Calculated properties

Task: estimate the PET-OMat-S (machine-learned potential) result for the Al2Co3Ti (010) surface (Cmmm) (12.2 Å thick film).
Answer: surface energy 2.06 J/m^2

Q: What does HSE06 give for the PtMo2C (10-10) surface (P-3m1) (7.5 Å thick film) (remark: doubtful: it includes the strain energy of another functional's geometry)?
A: The surface energy is 2.24 J/m^2.

Q: What does r2SCAN give for the (10-10) surface of Ba6Pt2Au (P-31m) (13.7 Å film)?
A: The surface energy is 0.54 J/m^2.

Q: What does PBEsol give for the PdCsCl3 (110) surface (Ibam) (8.3 Å thick film)?
A: The surface energy is 0.15 J/m^2.